DFT results

Crystal & System & Theory & Remark & O 1s BE (vs. E_vac of the adsorbate-free surface, one-point calibration to experiment) [eV] & XPS chemical shift of O 1s from the substrate component [eV] \\
\hline
amorphous InGaZnO4 surface with OH at an areal density of 6.9 nm⁻² & surface O atom (bonded to Ga and In, and to Zn of the adsorbate; 0.3 Å below the adsorbate-free surface's top heavy atom) beside the adsorbed product of the step O-H* + O-ZnEt* → (O)2Zn* + C2H6 (earlier: ZnEt2 binds at O-H and loses Et as C2H6), coverage 0.86 per nm² & HSE06 ΔSCF on r2SCAN+rVV10 geometries & its lab check passed, but had no case like this; one small patch, and a learned potential made the glass; the surface is metastable, as it has a lower form; the product may have lower forms & 535.39 & 0.85 \\